Computed values

amorphous InGaZnO4, Ga atom (bonded to 5 O; to 4 O without the defect; 2.64 Å from the defect) at interstitial H (charge -1; as a hydroxyl; nearest metals In at 2.4 Å, Zn at 2.5 Å, Ga at 2.6 Å, Zn at 2.9 Å and In at 3.0 Å) / DFT-r2SCAN (remark: such values missed their lab check; a learned potential made the glass; the structure isn't a minimum in HSE06; it may ionize in a larger cell; metals trap two of the electrons, and in HSE06 such forms are almost never as stable as charge +1) / ⁷¹Ga quadrupole coupling constant (C_Q): -16.3 MHz / quadrupolar asymmetry parameter ηQ: 0.84
amorphous In-Ga-Zn oxide (In:Ga:Zn = 3:1:1), Ga atom (bonded to 4 O; 3.43 Å from the defect) at an O vacancy (charge 0; the missing O was bonded to 2 In and 1 Zn; nearest metals In at 2.0 Å, Zn at 2.1 Å, In at 2.6 Å, In at 2.7 Å and Ga at 3.4 Å) / HSE06 on r2SCAN geometries (remark: such values missed their lab check; a learned potential made the glass; it may ionize in a larger cell) / ⁷¹Ga quadrupole coupling constant (C_Q): 25.6 MHz
amorphous 2:1:1 indium-gallium-zinc oxide, Ga atom (bonded to 4 O; 3.51 Å from the defect) at interstitial H (charge +1; as a hydroxyl; nearest metals Zn at 2.5 Å, In at 2.7 Å, In at 2.8 Å, In at 3.2 Å and In at 3.2 Å) / DFT-r2SCAN (remark: such values missed their lab check; a learned potential made the glass) / ⁷¹Ga quadrupole coupling constant (C_Q): 11.6 MHz / quadrupolar asymmetry parameter ηQ: 0.70
amorphous 1:3:2 indium-gallium-zinc oxide, Ga atom (bonded to 4 O at 1.82 to 1.86 Å) (the highest in coupling of 3 such), defect-free, quenched sample 7 / r2SCAN with semicore states (remark: such values missed their lab check; a learned potential made the glass) / ⁷¹Ga quadrupole coupling constant (C_Q): 12.0 MHz
a-GaZnO (Ga:Zn = 5:1), Ga atom (bonded to 4 O and 1 H; to 4 O without the defect; 1.98 Å from the defect) at an O vacancy holding one H (charge +1; as H on metal; the missing O was bonded to 3 Ga; nearest metals Ga at 1.8 Å, Ga at 2.2 Å, Ga at 2.4 Å, Ga at 3.3 Å and Ga at 3.5 Å) / HSE06 on r2SCAN geometries (remark: such values missed their lab check; a learned potential made the glass) / ⁷¹Ga quadrupole coupling constant (C_Q): -26.4 MHz
a-GaZnO (Ga:Zn = 1:1), Ga atom (bonded to 4 O; 3.15 Å from the defect) at interstitial H (charge +1; as a hydroxyl; nearest metals Ga at 2.4 Å, Ga at 2.4 Å, Ga at 2.9 Å, Ga at 3.1 Å and Ga at 3.7 Å) / DFT-r2SCAN (remark: such values missed their lab check; a learned potential made the glass) / ⁷¹Ga quadrupole coupling constant (C_Q): -13.7 MHz / quadrupolar asymmetry parameter ηQ: 0.55
amorphous 1:4:1 indium-gallium-zinc oxide, Ga atom (bonded to 4 O at 1.84 to 1.89 Å), defect-free, quenched sample 1 / DFT-r2SCAN (remark: such values missed their lab check; a learned potential made the glass) / ⁷¹Ga quadrupole coupling constant (C_Q): -7.4 MHz / quadrupolar asymmetry parameter ηQ: 0.38
amorphous 3:1:2 indium-gallium-zinc oxide, Ga atom (bonded to 5 O; 3.58 Å from the defect) at an O vacancy (charge 0; the missing O was bonded to 1 In, 1 Ga and 2 Zn; nearest metals In at 1.4 Å, Zn at 1.8 Å, Zn at 2.6 Å, Ga at 3.0 Å and Ga at 3.6 Å) / LAK on r2SCAN geometries (remark: such values missed their lab check; a learned potential made the glass) / ⁷¹Ga quadrupole coupling constant (C_Q): -12.6 MHz
amorphous In-Ga oxide (In:Ga = 1:5), Ga atom (bonded to 5 O; to 6 O without the defect; 2.33 Å from the defect) at an O vacancy holding one H (charge +1; as H on metal; the missing O was bonded to 1 In and 2 Ga; nearest metals Ga at 1.8 Å, In at 2.2 Å, Ga at 2.3 Å, Ga at 3.4 Å and Ga at 3.7 Å) / LAK on r2SCAN geometries (remark: such values missed their lab check; a learned potential made the glass) / ⁷¹Ga quadrupole coupling constant (C_Q): 23.7 MHz
amorphous 5:1:3 indium-gallium-zinc oxide, Ga atom (bonded to 4 O; 3.77 Å from the defect) at an O vacancy (charge +2; the missing O was bonded to 2 In, 1 Ga and 1 Zn; nearest metals In at 2.3 Å, In at 2.3 Å, Zn at 2.5 Å, Ga at 2.9 Å and In at 3.3 Å) / HSE06 on r2SCAN geometries (remark: such values missed their lab check; a learned potential made the glass; the structure isn't a minimum in HSE06; includes a lasting rearrangement of the glass; the sign means little, as η is near 1) / ⁷¹Ga quadrupole coupling constant (C_Q): -18.7 MHz
a-InGaO (In:Ga = 1:1), Ga atom (bonded to 6 O; 3.69 Å from the defect) at an O vacancy holding one H (charge +1; as H on metal; the missing O was bonded to 4 In; nearest metals In at 2.2 Å, In at 2.3 Å, In at 2.4 Å, In at 2.5 Å and In at 3.7 Å) / DFT-r2SCAN (remark: such values missed their lab check; a learned potential made the glass) / ⁷¹Ga quadrupole coupling constant (C_Q): 26.2 MHz / quadrupolar asymmetry parameter ηQ: 0.61
amorphous 3:2:1 indium-gallium-zinc oxide, Ga atom (bonded to 5 O; 2.93 Å from the defect) at interstitial H (charge -1; as a hydroxyl; nearest metals Zn at 2.6 Å, Ga at 2.6 Å, In at 2.8 Å, Ga at 2.9 Å and Zn at 3.3 Å) / HSE06 on r2SCAN geometries (remark: such values missed their lab check; a learned potential made the glass; metals trap two of the electrons, and in HSE06 such forms are almost never as stable as charge +1; includes a lasting rearrangement of the glass) / ⁷¹Ga quadrupole coupling constant (C_Q): 25.1 MHz